Simulation summary

- O_i point defect near the interface of a-SiO2 on a-InGaZnO4, 1.1 Å inside a-InGaZnO4 from interface 2, coordinated by 3 In (q = +2) or by 1 Ga and 2 Zn (q = -2): HISS (remark: one site in one model; a metastable level in HSE06; the glass itself may hold the carrier; the defect moves or rebonds away from this site; the same calculation in HSE06 missed its lab check) transition level above valence band of amorphous InGaZnO4 (0/-1) 2.59 eV